Calculated properties

* adsorbed H atom on Si-terminated tetragonal WSi2(112) in the presence of preadsorbed Br (6.4 atoms nm⁻²), periodic surface cell of 1.24 square nanometres: rev-vdW-DF2 (remark: the surface itself rearranges; the layer rearranges into a lower form than its reference; the layer has a lower arrangement that the search missed) net Bader charge on the adsorbate -0.29 e, work function change on adsorption 0.00 eV, highest harmonic wavenumber of the adsorbate 1846 cm-1
* SiIN(C(CH3)(NCH3))(CH3) adsorbed on Co/Si-terminated CoSi2(110): rev-vdW-DF2 net Bader charge on the adsorbate -1.03 e, work function change on adsorption (one adsorbate per 1.21 nm²) -0.58 eV, highest harmonic wavenumber of the adsorbate 3029 cm-1
* CH3CH(CH3)OH adsorbed on Ru(0001) already carrying 2.9 CH2CHCH2 adsorbates per square nanometre, periodic surface cell of 1.02 square nanometres: rev-vdW-DF2 net Bader charge on the adsorbate -0.04 e, work function change on adsorption -0.28 eV, highest harmonic wavenumber of the adsorbate 3220 cm-1
* N adatom on clean NiO(100), coverage of 0.73 nm⁻²: r2SCAN+rVV10 (remark: no Hubbard U; a bond of the surface opens) net Bader charge on the adsorbate -0.49 e, vacuum level shift on adsorption 0.06 eV, magnitude of the adsorbate's Hirshfeld spin moment 0.40 μB
* Al(CH3)2Cl2 adsorbed on Al/Cu-terminated η2-CuAl(001) (axes b < c < a): rev-vdW-DF2 (remark: some starts fell apart, so it may be short-lived) net Bader charge on the adsorbate -0.95 e, work function change on adsorption (one adsorbate per 1.23 nm²) 0.19 eV, highest harmonic wavenumber of the adsorbate 3009 cm-1
* O2 on clean monoclinic WO3(001), not dissociated, surface concentration 0.92E14 cm-2: r2SCAN+rVV10 net Bader charge on the adsorbate 0.01 e, vacuum level shift on adsorption -0.18 eV, magnitude of the adsorbate's Hirshfeld spin moment 1.95 μB
* AlH(ads) on NiAl(100) with Al termination: rev-vdW-DF2 net Bader charge on the adsorbate 0.17 e, work function change on adsorption (one adsorbate per 1.0 nm²) 0.45 eV, highest harmonic wavenumber of the adsorbate 1820 cm-1
* CoCp2 adsorbed on W(110), with half a layer of O in threefold hollows (2×1), not dissociated, surface concentration 0.88E14 cm-2: r2SCAN+rVV10 net Bader charge on the adsorbate 0.51 e, work function change on adsorption -2.21 eV, magnitude of the adsorbate's Hirshfeld spin moment 0.31 μB